First-principles data

r²SCAN+rVV10 run on In₄PbBi₃ (No. 140), (111) slab finished: workfunction = 4.11 eV
hybrid DFT (HSE06) run on LiGdHg₁₀Se₄S₈ (No. 1) finished: calculated band gap = 1.31 eV
r²SCAN+rVV10 run on NdBCSe (No. 64) (remark: 4f moments left out) finished: magnetic moment = 0.00 μB/atom
DFT (r2SCAN) run on BeHfTe (No. 164) finished: calculated density = 8.32 g/cm3, ΔE vs. competing phases = 198 meV atom⁻¹, cohesive energy = 4.60 eV per atom, D(EF) = 0.60 per eV per atom
r²SCAN+D4 run on GeSeS (No. 14) finished: shear elastic modulus = 7 GPa, E-modulus = 19 GPa
DFT (r2SCAN) run on rock-salt CoO (No. 225) finished: max. atomic moment = 2.51 μ_B, μ0M = 0.00 T; vs lab value: ordered moment = 3.8 μB (rock salt, for Co)
r²SCAN+rVV10 run on MgSnBi2 (I-42d), neutral Mg vacancy, Mg-rich finished: formation energy = 1.37 eV
DFT (PBEsol) run on SrMgCdP₂ (No. 12), (111) slab finished: surface energy γ = 0.56 J/m²
DFT (r2SCAN) run on ReIr3 (P63/mmc) finished: magnetic moment = 0.00 μB/atom
DFT (r2SCAN) run on LiMgHf2B6 (P-3m1) finished: surface energy weighted by Wulff facet area fractions = 0.48 J/m², percentage area of the main crystallographic form in the equilibrium habit = 88 %, flatness of the Wulff construction = 14.20, elongation of the equilibrium crystal habit = 1
G0W0 from r²SCAN (with r²SCAN's spin-orbit coupling added) run on Sr₃Ga₃Ge₂SbO₁₄ (No. 150) finished: calculated direct bandgap Eg,dir (G0W0 with SOC) = 5.97 eV, calculated difference between the direct and fundamental band gaps (G0W0+SOC) = 0.08 eV
DFT (r2SCAN) run on Sr9Ho2Bi2Se9 (C2/m) finished: formation enthalpy = -2.08 eV per atom
r²SCAN+rVV10 run on Ta₁₀Se₅S₁₄ (No. 146) finished: calculated density = 7.75 g/cm3, ΔE vs. competing phases = 4 meV atom⁻¹, cohesive energy = 5.99 eV per atom, D(EF) = 0.31 per eV per atom
DFT (r2SCAN) run on K₃LiMgNiAs₂S₂ (No. 17) finished: V/N = 24.6 Å³/atom
DFT (r2SCAN) run on LuNb₃O₆ (No. 182) finished: magnetic moment = 0.00 μB/atom
r²SCAN+D4 run on La6(NH2)2As5 (C2/m), (001) surface finished: surface energy γ = 0.38 J/m²